First-principles data

VWCo2Si2 [Pmc2_1] / PET-OMat-S (machine-learned potential) (remark: without LO-TO splitting) / top zone-centre optical mode 457 cm^-1
HfZrSi2 [Pmc21] / PET-OMat-S (machine-learned potential) (remark: without LO-TO splitting) / top zone-centre optical mode 388 cm^-1
YNbPd [I4mm] / PET-OMat-S (machine-learned potential) (remark: without LO-TO splitting) / top zone-centre optical mode 190 cm^-1
Cd6Te5Se [P31m] / Stillinger-Weber (force field) (remark: without LO-TO splitting) / top zone-centre optical mode 229 cm^-1